Simulation summary

According to LAK, Be2Cd3Se5 [R3m] has an electron effective mass m* of 0.19 m0.
According to r²SCAN, Ag3ScIn2Se6 [C2/m] has an electron effective mass m* of 0.18 m0.
At the BEEF-vdW level, AsSe3S2F [P1] (remark: doubtful: it relaxed to a cell whose proportions differ from the given one's by over 8%) shows an electron effective mass m* of 1.11 m0.
According to MS2, InAl2P2As [I-4m2] (remark: doubtful) has an electron effective mass m* of 0.34 m0.